Calculated properties

PBEsol gives sulfur at a Σ7 (321)[-111] symmetrical tilt grain boundary in face-centered cubic rhodium (1.23 solute atoms/nm²) (remark: the same calculation in r2SCAN missed its lab check) a most negative segregation energy among the sites, from the most stable site in bulk Rh (negative = attractive) of -1.66 eV.